(101) face of alpha-cristobalite SiO2 with 2.4 O-bound trimethylsilyl groups and 2.4 OH groups per square nanometre, C atom (bonded to 2 H, C and Al; C-C 1.53 Å, C-Al 1.98 Å) of intact adsorbed AlEt3, at a coverage of 0.61/nm² by r2SCAN ΔSCF on r2SCAN+rVV10 geometries (remark: not checked against measurements; one of several forms of this termination) → ΔBE(C 1s) vs. C bonded to 2 H, C and Al in AlEt3(g) -1.48 eV, initial-state part of the C 1s shift (relative to C bonded to 2 H, C and Al in gaseous AlEt3) -0.56 eV, final-state (screening) part of the C 1s shift (relative to C bonded to 2 H, C and Al in gaseous AlEt3) -0.92 eV
bare W(110), C atom (in C4H4; bonded to H and C, and to 2 W of the surface) of reacted thiophene (split into C4H4 (on W) and S (on W)), coverage 0.88 per nm² by r2SCAN ΔSCF on r2SCAN+rVV10 geometries (remark: not checked against measurements; other products may be lower) → core-level C 1s binding-energy shift (relative to C bonded to H, C and S in gaseous thiophene, after adding the adsorbate-free surface's work function) -2.96 eV, initial-state part of the C 1s shift (relative to C bonded to H, C and S in gaseous thiophene, after adding the adsorbate-free surface's work function) 0.12 eV, final-state (screening) part of the C 1s shift (relative to C bonded to H, C and S in gaseous thiophene, after adding the adsorbate-free surface's work function) -3.08 eV
Mo(110) with one threefold-site O atom per two top-layer Mo atoms (2×1 periodicity), C atom (in C2H5Zn; bonded to 2 H, C and Zn) of reacted ZnEt2 (split into C2H5Zn (on Mo) and C2H5 (on Mo)), at a coverage of 0.89/nm² by RPBE ΔSCF on r2SCAN+rVV10 geometries (remark: not checked against measurements; other products may be lower) → core-level C 1s binding-energy shift (relative to C bonded to 2 H, C and Zn in gaseous ZnEt2, after adding the adsorbate-free surface's work function) -1.28 eV
hydroxylated m-HfO2(-111) slab with 2.3 singly coordinated and 2.3 bridge-bonded OH groups per nm² of surface, C atom (in C6H16HfN2; bonded to 3 H and N; C-N 1.45 Å) of the adsorbed product of the step O-H* + O-Hf(NEtMe)3* → (O)2Hf(NEtMe)2* + HNEtMe (earlier: Hf(NEtMe)4 binds at O-H and loses NEtMe as HNEtMe), at a coverage of 0.76/nm² by r2SCAN ΔSCF on r2SCAN+rVV10 geometries (remark: not checked against measurements; the product may have lower forms) → C 1s core-level shift relative to C bonded to 3 H and one N in gas-phase Hf(NEtMe)4 -0.14 eV, C 1s core-level shift in the initial-state approximation, referenced to C bonded to 3 H and one N in the free Hf(NEtMe)4 molecule 0.47 eV, final-state term ΔE_final of the C 1s binding-energy shift from C with 3 H and one N as nearest neighbours in Hf(NEtMe)4 vapour -0.61 eV
Ru(0001), with a quarter layer of O in hcp hollows (2×2), C atom (bonded to 3 H and S) of intact adsorbed MeSO3H, coverage 0.99 per nm² by PBEsol ΔSCF on r2SCAN+rVV10 geometries (remark: not checked against measurements; at best metastable, as a reacted form is lower) → core-level C 1s binding-energy shift (relative to C bonded to 3 H and S in gaseous MeSO3H, after adding the adsorbate-free surface's work function) -1.52 eV
hydroxyl-covered (0001) face of alpha-Al2O3 bearing 15.3 bridged OH groups per square nanometre, C atom (in C3H8HfN; bonded to 3 H and C) of the adsorbed product of the step O-H* + (O)2Hf(NEtMe)2* → (O)3Hf(NEtMe)* + HNEtMe (earlier: Hf(NEtMe)4 binds at O-H and loses NEtMe as HNEtMe, then the grafted group loses NEtMe as HNEtMe to another O-H), at a coverage of 0.73/nm² by PBEsol ΔSCF on r2SCAN+rVV10 geometries (remark: not checked against measurements; the product may have lower forms) → C 1s BE shift referenced to C attached to 3 H and one C in TEMAHf vapor -1.05 eV
Si(100)-(2×1), with one H on each dimer atom, C atom (in C6H19AlN3; bonded to 3 H and N; C-N 1.45 Å; one of 4 alike) of reacted Al(NMe2)3 (turned into C6H19AlN3 (with H from the slab, on Si)), coverage 0.85 per nm² by PBEsol ΔSCF on r2SCAN+rVV10 geometries (remark: not checked against measurements; other products may be lower) → C 1s core-level shift (CLS) with respect to carbon bonded to 3 H and one N in the free tris(dimethylamido)aluminium molecule -0.89 eV